DFT results

## CsReO4 in I41/a
DFT-r2SCAN results
net magnetic moment μ: 0.00 μ_B/atom

## MgGaAlO4 in Imma
DFT-r2SCAN results
net magnetic moment μ: 0.00 μ_B/atom

## 3R delafossite YCuO2
DFT-r2SCAN results
ρ: 5.00 g cm⁻³
energy relative to competing phases: 19 meV atom⁻¹
cohesive energy: 6.00 eV atom⁻¹

## hBN with C on B(0,0) B(0,1) B(1,1) N(0,0) N(1,0) N(1,1) at (−1, −1)% strain
Our DFT code (PBE) results
Huang-Rhys factor S: 1.64
permanent dipole difference of the optical transition: 12.0 D
ground-state-to-triplet energy gap: 1.50 eV

## hexagonal barium bromide
r2SCAN+U ΔSCF, scaled to measurement results
estimated lowest Eu²⁺ 4f→5d absorption energy: 3.29 eV

## wurtzite BeTe in P63mc
DFT-r2SCAN results
incompressibility: 59 GPa
experimental value: BeTe (F-43m): bulk modulus = 66.8 GPa

## Pt3Au/Pt(111) at −1.5% strain, 62 °C, 10000 Pa
RPBE results
lowest ΔE for place exchange with the second layer: 0.40 eV
barrier for the reaction of atomic oxygen with atomic hydrogen: 0.93 eV
ΔE‡(OH + H): 0.24 eV

## cation-initiated AlGaAs2-on-Ga3InAs4 heterostructure containing Te–Zn atom pairs, with the substrate under +1% strain
Our DFT code (PBE) results
remark: positive if it keeps its carrier in the second material
valence band edge offset: -0.386 eV
conduction-band offset ΔE_c: 1.14 eV

## GaAs–AlAs mixed crystal with 40% AlAs and Be impurities at a density of 10^17.6 cm⁻³ (growth conditions: 600 °C, anion share 0.5)
VASP (PBEsol with hybrid band edges) results
log10 of the hole concentration in cm⁻³: 17.52
supersaturation (μ − μ_sat): -0.425 eV

## H in W with 4 ppm vacancies at 480 °C
DFT-PBE results
migration energy: 0.159 eV
trap binding energy E_b: 1.29 eV

## KZr2Se4 in P2/m, (001) surface, another termination
DFT-PBE results
γ_surf: 0.36 J/m2

## MgRhAu in P4/nmm
DFT-r2SCAN results
remark: the magnetic order is undecided
highest magnetic moment on any atom: 0.60 Bohr magnetons
μ_0M_s: 0.00 T
magnitude of the spin polarisation P at the Fermi energy: 0.0 %
energy of the lowest non-ferromagnetic order relative to the ferromagnetic state: -1 meV per magnetic atom